According to r²SCAN, In₄Ga₂Sb₃As₃ (P-4m2, No. 115) has a formation energy of -0.3 eV atom⁻¹. At the vdW-DF2 level, NiAg7 (Fm-3m) (remark: doubtful: it includes the strain energy of another functional's geometry) shows a formation energy of 0.3 eV atom⁻¹.